First-principles data

DFT (r2SCAN) run on AuGaS2 (I-42d, tetragonal) finished: E_f = -0.5 eV per atom
DFT (r2SCAN) run on Hf4Mo (C2/m) finished: average distance from Mo to its 8 nearest neighbors = 2.896 Å
MACE-MPA-0 (machine-learned potential) run on CaAsH (R3m, rhombohedral) finished: elastic tensor component C44 = 26.70 GPa, maximum zone-centre vibrational frequency of the computational cell = 1972 cm⁻¹, Poisson's ratio ν_H in the Hill approximation = 0.327, longitudinal sound velocity v_l (polycrystalline) = 4.287 km/s, polycrystalline transverse sound velocity = 2.175 km/s, Debye characteristic temperature from elastic data = 268.7 K
DFT (r2SCAN) run on Co6NiPt (P4/mmm, tetragonal), 2/2 superlattice finished: density of states N(E) averaged over approximately E_F ± 0.4 eV = 0.861 states/eV per atom, spin polarisation of the electronic states near the Fermi level = -67.36 %, largest atomic spin magnetic moment = 2.072 Bohr magnetons
PET-OMat-S (machine-learned potential) run on Mg4S2SeTe (P-4m2, tetragonal) finished: modulus of rigidity (Hill average) = 14.40 GPa, aggregate Young's modulus Y (VRH) = 39.06 GPa, elastic tensor component C11 = 70.69 GPa, elastic tensor component C12 = 26.15 GPa, elastic tensor component C13 = 39.98 GPa, elastic tensor component C33 = 53.65 GPa
TASK run on Ta2Nb2C3 (R-3m), 2 + 2 superlattice finished: density of states N(E) averaged over approximately E_F ± 0.4 eV = 0.262 states/eV per atom
DFT-PBEsol run on CoSnPb (P4/mbm, tetragonal), 1/1 superlattice finished: E_f = 0.1 eV per atom
DFT-PBEsol run on RuWCo2 (Pmm2), 1 + 1 superlattice finished: mass density = 13.72 g/cm^3, ⟨d_NN⟩ = 2.519 Å, unit-cell parameter a = 2.628 Å, unit-cell parameter b = 4.139 Å, lattice parameter c = 4.482 Å, average distance from Ru to its 12 nearest neighbors = 2.586 Å